Simulation summary

Within PBE0-D3(BJ)//ωB97X-D3(BJ), the gas-phase dissociative electron attachment e⁻ + SnF4(NCMe) → SnF3(NCMe)⁻ (as loosely held pieces) + F (NCMe: acetonitrile) (remark: not checked against measurements) is found to have a thermochemical threshold energy at 0 K of 0.43 eV.
Within r²SCAN+rVV10, 1,3-dimethylimidazol-2-ylidene adsorbed on bare monoclinic WO3(001) (molecular adsorption, coverage 0.92 nm⁻²) (remark: a self-trapped state could be lower; the gap nearly closes, so it's sensitive to the cell and method) is found to have a nonlocal dispersion term of the adsorption energy of -0.50 eV.
CaF2 (Fm-3m) (fluorite-type structure, in shear on (001) along [110], other stresses relaxed) was studied in r2SCAN (remark: not checked against measurements; in r2SCAN an instability sets in before the peak), where its engineering shear strain at the peak stress equals 26.1 %.
Within B2GP-PLYP-D3(BJ)//ωB97X-D3(BJ), the gas-phase dissociative electron attachment e⁻ + ZnEt(OMe) → ZnEt⁻ + OCH3 (remark: not checked against measurements) is found to have a thermochemical threshold energy at 0 K of 2.94 eV.
Within PBE0-D3(BJ)//ωB97X-D3(BJ), the gas-phase dissociative electron attachment e⁻ + TeH(SMe) → TeH + SMe⁻ (remark: not checked against measurements) is found to have a thermochemical threshold energy at 0 K of 0.39 eV.
the reaction Nb(N(CH3)2)5(g) + 2 SiCl4(g) + 3/2 H2(g) → NbSi2(s) + 5 HCN(g) + 5 CH4(g) + 8 HCl(g) was studied in rev-vdW-DF2 (remark: this method missed its lab check, putting depositions too far uphill), where its electronic reaction energy equals 11.36 eV, its reaction free energy with each gas at 1 bar (200 °C) equals 0.49 eV, its reaction free energy with each gas at 1 bar (300 °C) equals -1.51 eV and its reaction free energy with each gas at 1 bar (400 °C) equals -3.50 eV.
Within optB88-vdW//rev-vdW-DF2, CH<sub>3</sub>CH<sub>2</sub>CH<sub>2</sub>CH<sub>2</sub> on the (10-11) surface of ruthenium (remark: the same calculation in rev-vdW-DF2 missed its lab check) is found to have a formation energy (against CH4(g) and H2(g)) of 1.65 eV.
Within r²SCAN ΔSCF on r²SCAN+rVV10 geometries, a surface Zn atom (bonded to 3 O, and to O of the adsorbate; 1.5 Å below the adsorbate-free surface's top heavy atom) beside intact adsorbed CO2 on InGaZnO<sub>4</sub> (amorphous, bare surface) (θ = 0.86 nm⁻²) (remark: its lab check passed, but had no case like this; one small patch, and a learned potential made the glass; its calibration, in a metal, may not carry over; a bond of the surface opens) is found to have a core-level Zn 2p3/2 binding energy (from the vacuum level of the adsorbate-free surface, calibrated to one measured line) of 1027.47 eV.
Within a collision-limit estimate on ωB97M-V//PBE0-D3(BJ), the gas-phase reaction HfCl4(OMe2) → HfCl4 + Me2O (remark: not checked against measurements) is found to have a log10 of an upper bound on the high-pressure rate constant in s⁻¹ (200 °C) of 9.5, a log10 of an upper bound on the high-pressure rate constant in s⁻¹ (300 °C) of 10.9 and a log10 of an upper bound on the high-pressure rate constant in s⁻¹ (400 °C) of 11.8.
Within PBEsol (partly with r²SCAN force constants) + T-matrix and Boltzmann transport, Fe on Ge's site in zinc-blende GeSi (F-43m) (ordered model, charge -1, 1 unpaired electron, no free-carrier scattering, 1e20 defects/cm³) (remark: the same calculation in r2SCAN missed its lab check on dopants that give free carriers; leaves out scattering by the defect's spin or reorientation; rough, as its electronic state depends on the k-points; the real, disordered material conducts heat much less well) is found to have a mean phonon-defect scattering rate from the force-constant change alone (0.5 THz) of 0.44 ns⁻¹, a mean phonon-defect scattering rate from the force-constant change alone (1 THz) of 19 ns⁻¹, a mean phonon-defect scattering rate from the force-constant change alone (1.5 THz) of 360 ns⁻¹, a mean phonon-defect scattering rate from the force-constant change alone (2 THz) of 53 ns⁻¹, a mean phonon-defect scattering rate from the force-constant change alone (3 THz) of 63 ns⁻¹ and a mean phonon-defect scattering rate from the force-constant change alone (4 THz) of 62 ns⁻¹.
the gas-phase dissociation GeCl2(NMe2)2 → GeCl(NMe2)2 + Cl was studied in PBE0-D3(BJ)//ωB97X-D3(BJ) (remark: not checked against measurements), where its bond dissociation energy at 0 K equals 3.99 eV.
Within harmonic transition-state theory on rev-vdW-DF2, the reaction Rh(CH3C(O)CHC(CH2)O)(acac)2* → Rh(acac)2* + CH3C(O)CHC(CH2)O* on Rh(211) (acac: acetylacetonate) (remark: this method missed its lab check on barriers) is found to have a log10 of the forward rate constant in s⁻¹ (200 °C) of 6.5, a log10 of the forward rate constant in s⁻¹ (300 °C) of 8.0, a log10 of the forward rate constant in s⁻¹ (400 °C) of 9.0 and a log10 of the backward rate constant in s⁻¹ (300 °C, per site at unit coverages) of -0.4.
Within PBEsol (partly with r²SCAN force constants) + T-matrix and Boltzmann transport, oxygen-site sulfur in rocksalt magnesia (zero net charge) (remark: the same calculation in r2SCAN missed its lab check) is found to have a threshold defect concentration (lowering the lattice thermal conductivity at 300 K by 10%) of 3.2e+19 cm⁻³ and a threshold defect concentration (lowering the lattice thermal conductivity at 300 K by 50%) of 6.4e+20 cm⁻³.
Within rev-vdW-DF2, Mo<sub>2</sub>Cl<sub>10</sub> in solid form (Pnma molecular crystal, 4 f.u. per primitive cell) (remark: the crystal's vibrations may need more k-points; the crystal's electronic state is unsure) is found to have a lowest optical phonon wavenumber at Γ of 23 cm-1.
the gas-phase reaction MoO2Br2 + Si(NH2)4 → MoO2(NHSi(NH2)3)Br + HBr (second reactant: a molecular model of an amino group; surface modeled: silicon nitride) was studied in transition-state theory with Eckart tunneling on ωB97M-V//ωB97X-D3(BJ) (remark: not checked against measurements; the pair has a much lower bound form, so the molecule may stay on the site instead; another of the model's groups binds in the highest saddle, which may lie too low), where its log10 of the reaction probability per collision (100 °C, high-pressure limit) equals -5.5, its log10 of the reaction probability per collision (200 °C, high-pressure limit) equals -5.7, its log10 of the reaction probability per collision (300 °C, high-pressure limit) equals -5.9 and its log10 of the reaction probability per collision (400 °C, high-pressure limit) equals -6.0.
Na on Si's site in CoSi2 (Fm-3m) was studied in optB86b-vdW on r²SCAN geometries (remark: not checked against measurements), where its solution energy (against bulk Na and bulk Si) equals 3.19 eV.
solid Al(C4H11N)(Me)Cl2 (C4H11N has SMILES CC(C)(C)N) (molecular crystal, space group P212121, 4 formula units per primitive cell) was studied in PBE0-D4//rev-vdW-DF2 (remark: the same calculation in rev-vdW-DF2 missed its lab check on differences between like compounds; melting and decomposition are ignored; this method overstates metal-organics' vapor pressures, on average over tenfold), where its log10 of the vapor pressure in Pa (25 °C) equals -1.6, its log10 of the vapor pressure in Pa (100 °C) equals 1.9, its log10 of the vapor pressure in Pa (150 °C) equals 3.5, its log10 of the vapor pressure in Pa (200 °C) equals 4.8 and its sublimation temperature at a vapor pressure of 1 Torr equals 380 K.
A Hf atom (in Br2Hf; bonded to 2 Br, and to 3 O of the surface) of the adsorbed product of the step O-H* + O-HfBr3* → (O)2HfBr2* + HBr (earlier: HfBr4 binds at O-H and loses Br as HBr) on surface-hydroxylated m-HfO<sub>2</sub>(-111) (2.3 OH_t and 2.3 OH_br per nm²) (θ = 0.76 nm⁻²) was studied in r²SCAN ΔSCF on r²SCAN+rVV10 geometries (remark: not checked against measurements; the product may have lower forms; less sure for a transition metal in a compound), where its core-level Hf 4f7/2 binding-energy shift (relative to Hf bonded to 4 Br in gaseous HfBr4) equals -2.64 eV, its initial-state part of the Hf 4f7/2 shift (relative to Hf bonded to 4 Br in gaseous HfBr4) equals -1.84 eV and its final-state (screening) part of the Hf 4f7/2 shift (relative to Hf bonded to 4 Br in gaseous HfBr4) equals -0.80 eV.
Trihydrido(trimethylamine)aluminium adsorbed on a-Si<sub>3</sub>N<sub>4</sub> with 4.3 NH<sub>2</sub>/nm² and 4.3 NH/nm² (surface cell area 1.16 nm², p = 10 Pa) was studied in transition-state theory on ωB97M-V//r²SCAN+rVV10 (remark: not checked against measurements; one patch of a glass that a learned potential made; the slab has a lower form), where its log10 of the equilibrium fractional coverage by the intact molecule, ignoring reactions (250 °C) equals -3.1.
a vacuum-separated ZrO<sub>2</sub> (001) slab containing 4 cation planes and constructed from the non-centrosymmetric orthorhombic structure (space group Pca2_1) (P ∥ c, F⁻(ads) on the P+ face and substitutional F_O on the P− face, 1 of each per 27 Å² cell) was studied in r²SCAN+rVV10 (remark: not checked against measurements), where its mean bond length of O bound to 4 cations (at the polarization's positive face) equals 2.19 Å and its mean Bader charge of O bound to 4 cations (at the polarization's positive face) equals -1.36 e.
an adlayer of atomic Si on Si-terminated hexagonal MoSi2(10-11) (1.07 nm² cell) was studied in r²SCAN+rVV10//rev-vdW-DF2 (remark: not checked against measurements; lies above a mixture of thinner and denser layers in rev-vdW-DF2), where its mean formation energy per adsorbate (13.1 per nm², against SiH4(g) and H2(g)) equals -0.06 eV.
Within r²SCAN on HSE06 geometries, interstitial H next to interstitial H in α-Al2O3 (R-3c) (charge +1, spin 1/2, about C1 symmetry, nucleus: O with 4 Al at 1.87 to 2.01 Å and 1 H at 1.94 Å, 1.94 Å from the atom with the most spin) (remark: this charge is never the stable one; in a test radical the isotropic part was over 25% off the all-electron value) is found to have an isotropic ¹⁷O hyperfine coupling a of -34.9 MHz and an axial ¹⁷O hyperfine coupling b (A∥ = a + 2b) of -10.6 MHz.
gaseous Ta(NtBu)Br3 (name: tribromo(tert-butylimido)tantalum) was studied in B2GP-PLYP-D3(BJ)//ωB97X-D3(BJ) (remark: not checked against measurements), where its vertical ionization energy equals 9.57 eV, its adiabatic ionization energy equals 9.11 eV, its vertical electron affinity equals 0.80 eV, its adiabatic electron affinity equals 1.18 eV and its anion vertical detachment energy equals 1.59 eV.
An O atom (bonded to 1 In and 2 Zn; 3.71 Å from the defect) at interstitial H (charge +1; as a hydroxyl; nearest metals Ga at 2.4 Å, Zn at 2.6 Å, Zn at 2.7 Å, Zn at 2.8 Å and Ga at 3.2 Å) in amorphous In-Ga-Zn oxide (In:Ga:Zn = 1:3:6) was studied in r2SCAN (remark: such values missed their lab check; a learned potential made the glass), where its quadrupole coupling C_Q of ¹⁷O equals 3.95 MHz and its field-gradient asymmetry η equals 0.57.